Calculated properties

a 5-atom Fe cluster on bare AlN(10-10), lowest form found, unreacted with the surface / rev-vdW-DF2 (remark: the same calculation in r2SCAN+rVV10 missed its lab check) / energy released per atom when isolated adatoms aggregate into the cluster (positive if exothermic) 1.14 eV / energy to remove one atom from the cluster as an isolated adatom 1.79 eV / formation energy per atom relative to the bulk metal 1.35 eV / energy released per atom on forming the adsorbed cluster from free gas-phase atoms (positive if exothermic) 3.68 eV / binding energy relative to separate adsorbed clusters of 3 and 2 atoms (positive if bound) 1.70 eV